Calculated properties

| Formula | Space group | Functional | Result |
|---|---|---|---|
| filled skutterudite Fe₄CaP₁₂ | - | r²SCAN | plasma frequency 1.39 eV; rms Fermi velocity 1.59 ×10⁵ m/s; resistivity times mean free path 52.6 ×10⁻¹⁶ Ω m²; spin polarisation of current 18 % |
| AgNi₂La₂ | P4/mbm, #127 | r²SCAN | plasma frequency 3.20 eV; rms Fermi velocity 3.23 ×10⁵ m/s; resistivity times mean free path 16.9 ×10⁻¹⁶ Ω m²; lowest plasma frequency 3.19 eV; highest plasma frequency 3.20 eV; resistivity times mean free path along best axis 15.8 ×10⁻¹⁶ Ω m² |
| CuPdTa₃ | I4mm, #107 | r²SCAN | plasma frequency 4.44 eV; rms Fermi velocity 4.71 ×10⁵ m/s; resistivity times mean free path 12.6 ×10⁻¹⁶ Ω m²; lowest plasma frequency 2.61 eV; highest plasma frequency 5.11 eV; resistivity times mean free path along best axis 9.47 ×10⁻¹⁶ Ω m² |
| Ce₂Rb₅Br₁₂ | C2/m, #12 | r2SCAN+U | plasma frequency 0.13 eV; rms Fermi velocity 0.21 ×10⁵ m/s; resistivity times mean free path 696 ×10⁻¹⁶ Ω m²; lowest plasma frequency 0.01 eV; highest plasma frequency 0.22 eV; resistivity times mean free path along best axis 275 ×10⁻¹⁶ Ω m² |
| Am₂SrK₃O₆ | C2/m, #12 | r²SCAN | plasma frequency 0.31 eV; rms Fermi velocity 1.18 ×10⁵ m/s; resistivity times mean free path 684 ×10⁻¹⁶ Ω m²; lowest plasma frequency 0.06 eV; highest plasma frequency 0.50 eV; resistivity times mean free path along best axis 275 ×10⁻¹⁶ Ω m² |
| Nb5Cu | Cmmm | r²SCAN | plasma frequency 5.26 eV; rms Fermi velocity 4.15 ×10⁵ m/s; resistivity times mean free path 7.95 ×10⁻¹⁶ Ω m²; lowest plasma frequency 4.90 eV; highest plasma frequency 5.86 eV; resistivity times mean free path along best axis 6.35 ×10⁻¹⁶ Ω m² |
| Zn₆Pt₂Mn | C2/m, #12 | r²SCAN | plasma frequency 5.78 eV; rms Fermi velocity 8.22 ×10⁵ m/s; resistivity times mean free path 13.0 ×10⁻¹⁶ Ω m²; lowest plasma frequency 4.95 eV; highest plasma frequency 6.56 eV; resistivity times mean free path along best axis 10.3 ×10⁻¹⁶ Ω m² |
| FeZr₂Ge₂ | P4/mbm, #127 | r²SCAN | plasma frequency 2.53 eV; rms Fermi velocity 3.72 ×10⁵ m/s; resistivity times mean free path 31.4 ×10⁻¹⁶ Ω m²; lowest plasma frequency 2.14 eV; highest plasma frequency 2.70 eV; resistivity times mean free path along best axis 27.8 ×10⁻¹⁶ Ω m² |
| Ti4CuGa | Cmmm | r²SCAN | plasma frequency 2.99 eV; rms Fermi velocity 2.54 ×10⁵ m/s; resistivity times mean free path 15.2 ×10⁻¹⁶ Ω m²; lowest plasma frequency 2.96 eV; highest plasma frequency 3.02 eV; resistivity times mean free path along best axis 14.5 ×10⁻¹⁶ Ω m² |
| Zr₃C₂As | P6₃/mmc, #194 | r²SCAN | plasma frequency 4.13 eV; rms Fermi velocity 5.54 ×10⁵ m/s; resistivity times mean free path 16.5 ×10⁻¹⁶ Ω m²; lowest plasma frequency 2.30 eV; highest plasma frequency 4.79 eV; resistivity times mean free path along best axis 12.3 ×10⁻¹⁶ Ω m² |
| Zr₄BaTe₈ | R-3m, #166 | r2SCAN+rVV10 | plasma frequency 2.58 eV; rms Fermi velocity 4.89 ×10⁵ m/s; resistivity times mean free path 37.1 ×10⁻¹⁶ Ω m²; lowest plasma frequency 0.64 eV; highest plasma frequency 3.12 eV; resistivity times mean free path along best axis 25.3 ×10⁻¹⁶ Ω m² |
| Mg2Ir2Sn | C2/c | r²SCAN | plasma frequency 1.77 eV; rms Fermi velocity 3.38 ×10⁵ m/s; resistivity times mean free path 59.9 ×10⁻¹⁶ Ω m²; lowest plasma frequency 1.23 eV; highest plasma frequency 2.26 eV; resistivity times mean free path along best axis 37.3 ×10⁻¹⁶ Ω m² |
| Ni7InGe2 | I4/mmm | r²SCAN | plasma frequency 3.65 eV; rms Fermi velocity 4.00 ×10⁵ m/s; resistivity times mean free path 16.1 ×10⁻¹⁶ Ω m²; lowest plasma frequency 3.43 eV; highest plasma frequency 4.05 eV; resistivity times mean free path along best axis 12.7 ×10⁻¹⁶ Ω m² |
| AlCoFeSi | Pmmm, #47 | r²SCAN | plasma frequency 3.70 eV; rms Fermi velocity 6.60 ×10⁵ m/s; resistivity times mean free path 24.6 ×10⁻¹⁶ Ω m²; lowest plasma frequency 3.39 eV; highest plasma frequency 4.08 eV; resistivity times mean free path along best axis 19.0 ×10⁻¹⁶ Ω m² |
| Ga₃AgCa₃Ge₂ | P-62m, #189 | r²SCAN | plasma frequency 3.38 eV; rms Fermi velocity 7.04 ×10⁵ m/s; resistivity times mean free path 31.4 ×10⁻¹⁶ Ω m²; lowest plasma frequency 3.19 eV; highest plasma frequency 3.73 eV; resistivity times mean free path along best axis 24.2 ×10⁻¹⁶ Ω m² |
| AlPd₈Ta₂ | Immm, #71 | r²SCAN | plasma frequency 3.15 eV; rms Fermi velocity 4.09 ×10⁵ m/s; resistivity times mean free path 22.4 ×10⁻¹⁶ Ω m²; lowest plasma frequency 1.85 eV; highest plasma frequency 3.66 eV; resistivity times mean free path along best axis 16.6 ×10⁻¹⁶ Ω m² |
| Cu₂Ru₂La₃Ge₄ | Immm, #71 | r²SCAN | plasma frequency 2.61 eV; rms Fermi velocity 3.52 ×10⁵ m/s; resistivity times mean free path 26.9 ×10⁻¹⁶ Ω m²; lowest plasma frequency 2.42 eV; highest plasma frequency 2.72 eV; resistivity times mean free path along best axis 23.2 ×10⁻¹⁶ Ω m² |
| InMg₂La₅ | I4/mmm, #139 | r²SCAN | plasma frequency 2.30 eV; rms Fermi velocity 2.33 ×10⁵ m/s; resistivity times mean free path 23.0 ×10⁻¹⁶ Ω m²; lowest plasma frequency 2.25 eV; highest plasma frequency 2.40 eV; resistivity times mean free path along best axis 21.4 ×10⁻¹⁶ Ω m² |
| Ir₄LaSi₂ | P4₂/mnm, #136 | r²SCAN | plasma frequency 3.46 eV; rms Fermi velocity 3.92 ×10⁵ m/s; resistivity times mean free path 17.9 ×10⁻¹⁶ Ω m²; lowest plasma frequency 2.85 eV; highest plasma frequency 4.44 eV; resistivity times mean free path along best axis 10.5 ×10⁻¹⁶ Ω m² |
| Ba2Au5In3 | P-4m2 | r²SCAN | plasma frequency 4.25 eV; rms Fermi velocity 7.36 ×10⁵ m/s; resistivity times mean free path 21.6 ×10⁻¹⁶ Ω m²; lowest plasma frequency 2.28 eV; highest plasma frequency 4.95 eV; resistivity times mean free path along best axis 16.4 ×10⁻¹⁶ Ω m² |
| AlPdRhZr | F-43m, #216 | r²SCAN | plasma frequency 4.34 eV; rms Fermi velocity 4.21 ×10⁵ m/s; resistivity times mean free path 11.5 ×10⁻¹⁶ Ω m² |
| GaPd₄MgSc₂ | R-3m, #166 | r²SCAN | plasma frequency 5.59 eV; rms Fermi velocity 6.27 ×10⁵ m/s; resistivity times mean free path 10.2 ×10⁻¹⁶ Ω m²; lowest plasma frequency 5.56 eV; highest plasma frequency 5.60 eV; resistivity times mean free path along best axis 10.1 ×10⁻¹⁶ Ω m² |
| Zr2TaRu | Imm2 | r²SCAN | plasma frequency 4.40 eV; rms Fermi velocity 4.21 ×10⁵ m/s; resistivity times mean free path 11.5 ×10⁻¹⁶ Ω m²; lowest plasma frequency 3.03 eV; highest plasma frequency 5.23 eV; resistivity times mean free path along best axis 8.20 ×10⁻¹⁶ Ω m² |
| PrTe₂Se | Cmcm, #63 | r2SCAN+rVV10 | plasma frequency 6.41 eV; rms Fermi velocity 16.9 ×10⁵ m/s; resistivity times mean free path 20.2 ×10⁻¹⁶ Ω m²; lowest plasma frequency 0.35 eV; highest plasma frequency 7.88 eV; resistivity times mean free path along best axis 13.4 ×10⁻¹⁶ Ω m² |
| Ti₄CAs₂ | Pbam, #55 | r²SCAN | plasma frequency 1.88 eV; rms Fermi velocity 1.87 ×10⁵ m/s; resistivity times mean free path 29.0 ×10⁻¹⁶ Ω m²; lowest plasma frequency 1.62 eV; highest plasma frequency 2.23 eV; resistivity times mean free path along best axis 20.9 ×10⁻¹⁶ Ω m² |
| ZnAu₉Ag₂ | P4/mmm, #123 | r²SCAN | plasma frequency 7.48 eV; rms Fermi velocity 11.5 ×10⁵ m/s; resistivity times mean free path 10.4 ×10⁻¹⁶ Ω m²; lowest plasma frequency 7.36 eV; highest plasma frequency 7.54 eV; resistivity times mean free path along best axis 10.2 ×10⁻¹⁶ Ω m² |
| PtIrLa₂ | P2₁/m, #11 | r²SCAN | plasma frequency 4.41 eV; rms Fermi velocity 6.20 ×10⁵ m/s; resistivity times mean free path 16.2 ×10⁻¹⁶ Ω m²; lowest plasma frequency 3.99 eV; highest plasma frequency 4.66 eV; resistivity times mean free path along best axis 14.5 ×10⁻¹⁶ Ω m² |
| ordered Hf₀.₅Zr₀.₅Ge | R-3m, #166 | r²SCAN | plasma frequency 2.88 eV; rms Fermi velocity 5.50 ×10⁵ m/s; resistivity times mean free path 35.3 ×10⁻¹⁶ Ω m²; lowest plasma frequency 2.86 eV; highest plasma frequency 2.92 eV; resistivity times mean free path along best axis 34.2 ×10⁻¹⁶ Ω m² |
| AlGaCr | P4₂/mmc, #131 | r²SCAN | plasma frequency 2.79 eV; rms Fermi velocity 3.14 ×10⁵ m/s; resistivity times mean free path 22.9 ×10⁻¹⁶ Ω m²; lowest plasma frequency 2.20 eV; highest plasma frequency 3.04 eV; resistivity times mean free path along best axis 20.7 ×10⁻¹⁶ Ω m² |
| Al₃PdLa₂ | R-3m, #166 | r²SCAN | plasma frequency 4.19 eV; rms Fermi velocity 5.22 ×10⁵ m/s; resistivity times mean free path 15.7 ×10⁻¹⁶ Ω m²; lowest plasma frequency 4.01 eV; highest plasma frequency 4.53 eV; resistivity times mean free path along best axis 13.4 ×10⁻¹⁶ Ω m² |
| Ta4Nb3V | P4/mmm | r²SCAN | plasma frequency 5.67 eV; rms Fermi velocity 4.32 ×10⁵ m/s; resistivity times mean free path 6.93 ×10⁻¹⁶ Ω m²; lowest plasma frequency 4.37 eV; highest plasma frequency 6.22 eV; resistivity times mean free path along best axis 5.64 ×10⁻¹⁶ Ω m² |
| Al₂Ag₄Mg | R-3m, #166 | r²SCAN | plasma frequency 6.67 eV; rms Fermi velocity 10.9 ×10⁵ m/s; resistivity times mean free path 12.8 ×10⁻¹⁶ Ω m²; lowest plasma frequency 5.93 eV; highest plasma frequency 7.01 eV; resistivity times mean free path along best axis 12.0 ×10⁻¹⁶ Ω m² |